compound & space group & system & method & result \\
\hline
ordered Cd$_{0.25}$Mg$_{0.75}$Te & Pmm2 & - & PET-OMat-S (machine-learned potential) & cell volume per atom 35.0 Å³/atom \\
PtNiGe & P4/nmm & - & HSE06 & density of states within about 0.4 eV of the Fermi energy 0.124 states/eV per atom \\
VSnO$_4$ & I4$_1$md & (110) surface plane, 4.6 Å thick layer & GAM & density of states within about 0.2 eV of the Fermi energy 0.262 states/eV per atom; maximum local spin moment 0.000 Bohr magnetons \\
Ca$_2$Pt$_2$Pd$_2$P$_3$ & I$\bar{4}$m2 & - & PBEsol & density of states within about 0.2 eV of the Fermi energy 0.415 states/eV per atom; G$_{VRH}$ 41.68 GPa; Young's modulus E in the Hill approximation 113.1 GPa; elastic modulus C$_{11}$ 190.9 GPa; elastic modulus C$_{12}$ 91.02 GPa; elastic modulus C$_{13}$ 102.0 GPa \\